DFT results

r2SCAN+rVV10 gives H2S on H-terminated Si(110), all top-layer Si dangling bonds capped by H (non-dissociative adsorption, θ = 0.80 nm⁻²) a shortest adsorbate-surface S(ads)···H(surf) contact (non-bonded) of 2.99 Å and a largest change in S–H bond distance upon adsorption of 0.001 Å.